We ran r2SCAN on BaRhIn<sub>3</sub>Sn [Pmma] and found that its electric field gradient V<sub>zz</sub> at Sn is 7.22 ×10²¹ V/m² and its asymmetry parameter of the electric field gradient at Sn is 0.19.
When Rb<sub>3</sub>Pu<sub>2</sub>Br<sub>8</sub> [C2/m] is calculated with r2SCAN+U, the V/N is 44.4 A^3/atom.
When AuSr4N [I41/a, tetragonal] is calculated with r2SCAN, the N_4d(E<sub>F</sub>) of Sr in states/(eV·Sr atom) is 0.35, the N_5d(E<sub>F</sub>) of Au in states/(eV·Au atom) is 0.026 and the N_2p(E<sub>F</sub>) of N in states/(eV·N atom) is 0.16.
We ran r2SCAN on Ag<sub>2</sub>MnAsS<sub>4</sub> [I-4] and found that its average Bader charge of Ag is 0.45 e, its average Bader charge of Mn is 1.20 e, its average Bader charge of As is 0.95 e and its average Bader charge of S is -0.77 e.